HgZn3STe3 (R3m)
functional: DFT-LDA
formation energy: -0.4 eV/atom

Ga2AlP3 (Cmc21)
functional: r2SCAN+D3(BJ)
remark: doubtful: it includes the strain energy of another functional's geometry
formation energy: -0.6 eV/atom

V2CSn MAX phase (P63/mmc)
functional: DFT-LDA
remark: doubtful: it includes the strain energy of another functional's geometry
formation energy: -0.4 eV/atom

monoclinic Ta4Nb2C5N (Cm, No. 8)
functional: r²SCAN
formation energy: -0.5 eV/atom

monoclinic MgZn4HgSe4Te2 (Cm, No. 8)
functional: r²SCAN
formation energy: -0.7 eV/atom

rhombohedral As4Se3 (R-3m, No. 166)
functional: rVV10
formation energy: -0.1 eV/atom

monoclinic Y5ScSe3S3 (Cm, No. 8)
functional: r²SCAN
formation energy: -2.1 eV/atom

orthorhombic Hf3Ti3Mo2WCu3 (Imm2, No. 44)
functional: AM05
remark: doubtful: it includes the strain energy of another functional's geometry
formation energy: 0.0 eV/atom

tetragonal AuSbO4 (I-4, No. 82)
functional: optB88-vdW
remark: doubtful: it includes the strain energy of another functional's geometry
formation energy: -0.5 eV/atom

monoclinic Li2LuYSe4 (P2/m, No. 10)
functional: r²SCAN
formation energy: -1.9 eV/atom

hexagonal RbIn2TlSe4 (P-6m2, No. 187)
functional: MS2
formation energy: -0.7 eV/atom

HfZr2VN4 (P3m1)
functional: PET-OMat-S (machine-learned potential)
formation energy: -1.5 eV/atom

monoclinic Ge2SnTe4 (C2/m, No. 12)
functional: PET-OMAD-S (machine-learned potential)
formation energy: -0.1 eV/atom

tetragonal Sc2InAl2N5 (I4mm, No. 107)
functional: r²SCAN
formation energy: -1.3 eV/atom

hexagonal IrB (P63/mmc, No. 194)
functional: PET-OMat-S (machine-learned potential)
formation energy: -0.2 eV/atom

monoclinic Sr4Mg4Si3Ge (Pm, No. 6)
functional: HSE
formation energy: -0.5 eV/atom

LiCa2SbO (P4/mmm)
functional: r²SCAN
formation energy: -1.9 eV/atom

cubic ScCdAu4 (F-43m, No. 216)
functional: HSE
formation energy: -0.3 eV/atom

monoclinic Cd5MgS4TeSe (Pm, No. 6)
functional: rev-vdW-DF2
remark: doubtful: it includes the strain energy of another functional's geometry
formation energy: -0.7 eV/atom

cubic Rb4H3Cl (Pm-3m, No. 221)
functional: r²SCAN
formation energy: -0.7 eV/atom

tetragonal Ti6In2O (P4/mmm, No. 123)
functional: HSE
remark: doubtful: it includes the strain energy of another functional's geometry
formation energy: -0.7 eV/atom

tetragonal Li4CaN2 (I41/amd, No. 141)
functional: r²SCAN
formation energy: -0.6 eV/atom

orthorhombic CsAuS (Cmcm, No. 63)
functional: GGA-PBEsol
formation energy: -0.8 eV/atom

ScInWO6 (P-31c)
functional: HSE
formation energy: -2.4 eV/atom